DFT results

Rb2S6Sc2Ti (C2/m) was studied in r²SCAN + spin-orbit coupling, where its band gap Eg including spin-orbit coupling (r2SCAN) equals 1.26 eV.
Within DFT-r2SCAN, Na3NpO6Sr2 (C2/m) is found to have an effective density of states in the valence band at 300 K of 9.9e+20 per cm³, a VB1–VB2 splitting in the spin channel of the VBM of 0.49 eV and an energy offset to the valence-band maximum of the other spin channel of 2.11 eV.
F2LiO2P (C2/c) was studied in DFT-r2SCAN, where its distance between the nearest phosphorus and oxygen atoms equals 1.48 angstrom, its distance between the nearest phosphorus and fluorine atoms equals 1.54 angstrom and its distance between the nearest lithium and oxygen atoms equals 1.91 angstrom.
Tl2CdNpS4 (P2/m) was studied in r²SCAN+rVV10, where its Np-site μ_spin magnitude (incl. SOC) equals 2.79 μ_B.
Within r²SCAN+U+rVV10 shifted to the HSE06 gap, CoCs3O3 (Cmcm) is found to have a na(589 nm) of 1.93, an index of refraction for b-polarized light (589 nm) of 1.87 and a nc(589 nm) of 1.75.
ordered Cs0.5K0.5FeI4 (C2/m) was studied in r²SCAN+U+rVV10, where its VB1–VB2 splitting in the spin channel of the VBM equals 0.01 eV.
Within DFT-r2SCAN, LiNpS4Ti (Imma) is found to have a Fermi-level density of states of 0.26 per eV per atom.
WO(PO4) (Pna21) was studied in r²SCAN+U, where its ρ equals 4.99 g/cm^3.
F6Fr2GaNa (R-3m) was studied in DFT-r2SCAN, where its principal component of the electric field gradient at the sodium site equals -0.103 ×10²¹ V/m², its asymmetry parameter of the electric field gradient at Na equals 0.00, its Na quadrupolar coupling constant CQ (absolute value) equals 0.258 MHz and its maximum sodium nuclear quadrupole resonance (NQR) frequency equals 0.129 MHz.
Zr3Ni2CuAl3 (P-62m) was studied in DFT-r2SCAN, where its σ_abs/V for a small spherical nanoparticle in water at λ = 400–700 nm equals 13 μm²/μm³ and its σ_abs/V for a small spherical nanoparticle in water at λ = 700–1350 nm equals 3.8 μm²/μm³.
Th6Mn23-type Fe23Zr6 was studied in DFT-r2SCAN, where its elastic constant C11 equals 219 GPa, its elastic constant C12 equals 111 GPa and its elastic constant C44 equals 73.8 GPa.
Within DFT-r2SCAN, PaNiBN (P4/nmm) is found to have a calculated band gap with SOC of 0.00 eV.
Within r²SCAN+rVV10 shifted to the HSE06 gap, La2PuS6Tl3 (C2/m) is found to have a long-wavelength refractive index of 2.40, an ε_inf of 5.75, a n(589 nm) of 2.51, an optical birefringence (λ → ∞) of 0.031, an optical birefringence at 589 nm of 0.045 and an E_onset (direct absorption, α = 1/μm) of 3.41 eV.
CrZn5 (Cmmm) was studied in DFT-r2SCAN, where its average atomic basin volume of chromium from Bader analysis equals 12.7 Å3 and its average atomic basin volume of zinc from Bader analysis equals 14.5 Å3.
Within DFT-r2SCAN, GaGeMn6 (P-6m2) is found to have a principal component of the electric field gradient at the gallium site of -0.63 ×10²¹ V/m², an asymmetry parameter of the electric field gradient at Ga of 0.16, a Ga quadrupolar coupling constant CQ (absolute value) of 2.61 MHz, a maximum gallium nuclear quadrupole resonance (NQR) frequency of 1.31 MHz, a principal component of the electric field gradient at the germanium site of 1.47 ×10²¹ V/m² and an asymmetry parameter of the electric field gradient at Ge of 0.38.
RhS3Sb (P2_1/m) was studied in r²SCAN+rVV10 shifted to the HSE06 gap, where its long-wavelength refractive index equals 4.07, its ε_inf equals 16.6, its n(589 nm) equals 4.10, its optical birefringence (λ → ∞) equals 0.837, its optical birefringence at 589 nm equals 0.667 and its E_onset (direct absorption, α = 1/μm) equals 1.08 eV.